DFT results

When cleavage through a sheet of Ti on Co sites in the (111) plane of cobalt disilicide (Fm-3m, no. 225) (fluorite-type structure, 2.05 Ti per nm² or 1 per 4 primitive cells of the plane, neutral cell, cut between atomic planes 1.53 Å apart, with Si outermost on both sides) is calculated with RPBE on rescaled r2SCAN geometries (remark: not checked against measurements), the change in work of separation per Ti solute atom vs. the undoped crystal, without surface relaxation is -0.53 eV, the maximum traction under rigid separation (estimated at the r2SCAN peak-traction opening) is 24.6 GPa and the peak traction change Δσ_max/σ_max,0 relative to the pure crystal (estimated at the r²SCAN peak opening) is -2.1 %.